r²SCAN with HSE06 band edges predicts that Mn_Li in β-Li3PO4 (site 4b at 0.25 0.33 0.5) (remark: further charges may be stable) has a transition level above valence band (+2/+1) of 1.18 eV, a transition level below conduction band (+2/+1) of 6.83 eV, a transition level above valence band (+1/-1) of 6.09 eV, a transition level below conduction band (+1/-1) of 1.92 eV, a transition level above valence band (-1/-2) of 7.59 eV and a transition level below conduction band (-1/-2) of 0.42 eV.
r²SCAN+rVV10 with HSE06 band edges gives Zr_La in rhombohedral potassium lanthanum telluride KLaTe2 in R-3m, no. 166 (remark: further charges may be stable) a transition level above valence band (+1/0) of 1.53 eV and a transition level below conduction band (+1/0) of 0.67 eV.
r²SCAN+U gives the rhombohedral NiGeO3(01-12) surface in R-3, no. 148 (O termination above O and NiGe) a filled surface states above valence top of 0.32 eV, an empty surface states below conduction bottom of 0.27 eV and a tensile surface stress averaged over directions of 0.8 N/m.
r²SCAN+rVV10 predicts that In3BiTe in P21/m has a theoretical band gap with spin-orbit coupling of 0.00 eV.
r²SCAN with HSE06 band edges predicts that Ca_Al in tetragonal calcium aluminum oxide Ca3Al2O6 in I4/mmm, no. 139 (remark: further charges may be stable) has a transition level above valence band (0/-1) of 0.81 eV and a transition level below conduction band (0/-1) of 3.39 eV.
r²SCAN+rVV10 with HSE06 band edges gives Li_Zn in monoclinic cadmium zinc telluride CdZn2Te3 in Cc, no. 9 (site 4a at 0.0 0.25 0.5, in the growth that favours it most) a formation energy with Fermi level at valence band top (charge 0) of 0.90 eV and a formation energy with Fermi level at valence band top (charge -1) of 0.95 eV.
HSE06 predicts that the trigonal lanthanum niobium oxide LaNb7O19(10-10) surface in P321, no. 150 (2 O termination above O and 3 O, from the bulk band edges) has an electron affinity of 3.8 eV.
r2SCAN predicts that Lu on Hf's site next to S on O's site in monoclinic HfO2 in P21/c (remark: a level of Lu_Hf–S_O may be missing) has a metastable transition level above valence band (+4/+3) of -0.14 eV, a metastable transition level above valence band (+3/+2) of 1.26 eV, a metastable transition level above valence band (+2/+1) of 0.60 eV, a metastable transition level above valence band (+1/0) of 1.80 eV and a metastable transition level above valence band (0/-1) of 1.22 eV.
r2SCAN predicts that the (0001) surface of hexagonal PrAuSn intermetallic in P63/mmc, no. 194 (a half layer of Pr termination above AuSn) has a work function of 2.2 eV.
r2SCAN gives the tetragonal barium cobalt gold nitride Ba2CoAuN(100) surface in P4/mmm, no. 123 (BaCoN termination above BaAu and, on the other side, BaAu termination above BaCoN) a mean surface energy of 0.64 J/m² and a mean tensile surface stress averaged over directions of 0.7 N/m.
r2SCAN predicts that V_Rh⁰ in rhombohedral La3Rh7Zn2 intermetallic in R-3m, no. 166 (site 18h at 0.17 0.83 0.25, Rh-rich) has a unrelaxed formation energy of 2.05 eV and a change of net moment of 0.0 μB.
r²SCAN with HSE06 band edges gives Al_Zn in monoclinic magnesium zinc sulfide Mg2ZnS3 in Cc, no. 9 (in the growth that favours it most) (remark: further charges may be stable) a formation energy with Fermi level at valence band top (charge +1) of -2.56 eV and a formation energy with Fermi level at valence band top (charge -1) of 5.40 eV.
HSE06 gives V_Ca in rock-salt CaO a transition level above valence band (+2/+1) of 0.44 eV, a transition level below conduction band (+2/+1) of 4.88 eV, a transition level above valence band (+1/-1) of 0.51 eV, a transition level below conduction band (+1/-1) of 4.80 eV, a transition level above valence band (-1/-2) of 0.90 eV and a transition level below conduction band (-1/-2) of 4.41 eV.
r²SCAN+rVV10 predicts that monoclinic Y6CN2 in C2/m, no. 12 has a volume of 22 Å³/atom.
r²SCAN+rVV10 with HSE06 band edges gives V_O in triclinic C7H7NO6Sr in P-1, no. 2 (site 2i at 0.35 0.85 0.47) a transition level above valence band (+2/0) of 2.10 eV and a transition level below conduction band (+2/0) of 2.67 eV.
r²SCAN+U gives the tetragonal manganese fluoride MnF4(101) surface in I41/a, no. 88 (2 F (out of 3 F) termination above F, F (out of 3 F) and Mn) a moment within spheres of topmost atoms (Mn) of 2.35 μB.
r²SCAN+rVV10 gives the rhombohedral La8GeSe3S4(01-12) surface in R-3m, no. 166 (La4GeSeS2 termination above La4Se2S2) a work function of 2.5 eV.
r²SCAN+rVV10 gives a neutral Rh vacancy in 1T-RhTe2 in P-3m1 (Rh-rich) a unrelaxed formation energy of 2.50 eV and a change of net moment of 0.0 μB.
r²SCAN with HSE06 band edges gives H_i in monoclinic HfGe2O6 in C2/c, no. 15 (in the growth that favours it most) a formation energy with Fermi level at valence band top (charge +1) of -2.69 eV and a formation energy with Fermi level at valence band top (charge -1) of 5.65 eV.
r²SCAN with HSE06 band edges gives In on Cd's site in CsRb2CdH5 in I4/mcm a unpaired electrons (charge +1) of 0.00, a unpaired electrons (charge 0) of 1 and a unpaired electrons (charge -1) of 0.00.
r2SCAN gives the orthorhombic manganese germanide Mn5Ge(110) surface in Cmmm, no. 65 (Mn termination above Mn, Mn and Ge and, on the other side, Mn termination above Mn and Ge) a mean surface energy of 1.72 J/m² and a mean tensile surface stress averaged over directions of 0.4 N/m.
r²SCAN+rVV10 gives the triclinic BaAg2GeSeS3(1-11) surface in P1, no. 1 (SeS termination above BaAg2Ge, from the bulk band edges) an ionization energy of 4.8 eV.
r²SCAN+rVV10 gives the monoclinic AgAlTeS(110) surface in Cc, no. 9 (Ag termination above Te, from the bulk band edges) an ionization energy of 5.5 eV.
r²SCAN with HSE06 band edges gives a thulium atom occupying a potassium lattice site in K1 O13 P4 Ta1 in P2₁2₁2₁ (remark: further charges may be stable) a zero phonon line (hole capture at charge +1) of 3.79 eV, a relaxation energy (hole capture at charge +1) of 0.99 eV, a mean phonon energy (hole capture at charge +1) of 112 meV, a lower bound on the Huang Rhys factor (hole capture at charge +1) of 8.9, a classical barrier to nonradiative capture (hole capture at charge +1) of 1.98 eV and an emission peak if radiative (hole capture at charge +1) of 2.80 eV.